DFT results

compound & case & method & remark & height h of Br above the top atoms of the bare surface [Å] & off-site displacement of Br [Å] & distance between Br and the closest Ti atom [Å] & Bader charge on Br [e] & maximum displacement of the host atoms [Å] \\
\hline
Br-for-Si substitution at one site in the top plane of the Si-terminated C49-TiSi2(021) surface & cell axes a < c < b, Br moves off the lattice site on relaxation & rev-vdW-DF2 & the real surface would probably be partly covered by its own adatoms & 1.01 & 1.79 & 2.64 & -0.59 & 0.22 \\